- Ca2MgP2 in Cmc2_1, 300 K: r2SCAN median free path (heat carriers) 31 nm, median speed (heat carriers) 3.4 km/s, median lifetime (heat carriers) 7.6 ps
- xenotime-type ScAsO4, 600 K: r2SCAN median free path (heat carriers) 11 nm, median speed (heat carriers) 3.7 km/s, median lifetime (heat carriers) 2.2 ps
- BiInO4 in P2/c, 300 K: r2SCAN median free path (heat carriers) 58 nm, median speed (heat carriers) 2.4 km/s, median lifetime (heat carriers) 21 ps
- MnP-type PdGe in Pnma, at 300 K: r2SCAN median free path (heat carriers) 21 nm, median speed (heat carriers) 2.2 km/s, median lifetime (heat carriers) 8.3 ps
- MgHf2O5 in Cmcm, 300 K: r2SCAN median free path (heat carriers) 110 nm, median speed (heat carriers) 2.9 km/s, median lifetime (heat carriers) 31 ps
- SnO2 in Pbcn, 600 K: r2SCAN median free path (heat carriers) 43 nm, median speed (heat carriers) 3.2 km/s, median lifetime (heat carriers) 12 ps
- YbOCl in R-3m, 600 K: r2SCAN+rVV10 median free path (heat carriers) 22 nm, median speed (heat carriers) 2.4 km/s, median lifetime (heat carriers) 8.8 ps
- Al3AsSe3 in Cm, 300 K: r2SCAN+rVV10 median free path (heat carriers) 65 nm, median speed (heat carriers) 2.2 km/s, median lifetime (heat carriers) 29 ps
- Ga8As7N in F-43m, 300 K: r2SCAN median free path (heat carriers) 140 nm, median speed (heat carriers) 2.5 km/s, median lifetime (heat carriers) 61 ps
- Mg14CdZnO16 in Pmmm, 600 K: r2SCAN median free path (heat carriers) 81 nm, median speed (heat carriers) 5.3 km/s, median lifetime (heat carriers) 19 ps
- Ba3Fe2TiO9 in P63mc, at 300 K: r2SCAN+U median free path (heat carriers) 28 nm, median speed (heat carriers) 3.0 km/s, median lifetime (heat carriers) 6.6 ps
- Y4C7 in P2_1/c, 300 K: r2SCAN median free path (heat carriers) 41 nm, median speed (heat carriers) 3.1 km/s, median lifetime (heat carriers) 14 ps
- BaAs2O6 in C2/c, 300 K: r2SCAN median free path (heat carriers) 20 nm, median speed (heat carriers) 2.2 km/s, median lifetime (heat carriers) 9.6 ps
- Ac2NI2Cl in Ibam, 600 K: r2SCAN+rVV10 median free path (heat carriers) 3.6 nm, median speed (heat carriers) 1.7 km/s, median lifetime (heat carriers) 3.1 ps
- SrCaF4 in I4_1/amd, 600 K: r2SCAN median free path (heat carriers) 8.4 nm, median speed (heat carriers) 2.9 km/s, median lifetime (heat carriers) 2.5 ps
- NiSnF4 in P-1, 300 K: r2SCAN+U median free path (heat carriers) 2.6 nm, median speed (heat carriers) 1.9 km/s, median lifetime (heat carriers) 1.6 ps